Formula, Space group, Case, Functional, Remark, Result
C18H4Cl4As4S4, P-1, at 2 GPa, MACE-MPA-0+D3(BJ) (machine-learned potential), -, lowest optical phonon frequency at Γ (imaginary shown as negative) 63.73 cm⁻¹
Fe2CoNi, P4/mmm, -3% biaxial strain in the (110) plane, LDA (VWN), -, theoretical energy band gap 0.0 eV
SnSi4C, Imm2, under biaxial strain of -2.4% in the (001) plane, PET-OMAD-S (machine-learned potential), -, total energy per atom referenced to zero strain 9.672 meV atom⁻¹; mean in-plane normal stress in the tension-positive convention -3.654 GPa
barium palladium oxide Ba2Pd3O5, Cmmm, -, HSE06, doubtful, theoretical energy band gap 0.9 eV
AgCu2AsTe4, I-42m, -, PET-MAD-S 1.6 (machine-learned potential), -, elastic stiffness c44 22.54 GPa; Poisson's ratio (Voigt–Reuss–Hill average) 0.343; longitudinal sound velocity v_l (polycrystalline) 3.436 km/s; polycrystalline transverse sound velocity 1.680 km/s; Debye temperature derived from elastic moduli 184.7 K
CS2, Pnma, -, HSE06+D3, -, volume per atom 30 Å^3/atom
intermetallic Sc3CoIn, P63/mmc, -, r2SCAN, -, cell parameter a 6.898 Å; c-axis lattice parameter 5.094 Å; ρ 4.883 g/cm3; mean nearest-neighbor separation 2.610 Å; shortest Co nearest-neighbour distance 2.473 Å; longest Co–X distance (X = first-shell neighbor) 2.547 Å
Ir4Zn3Sn, I4/mmm, -, PBEsol, -, formation enthalpy -0.2 eV per atom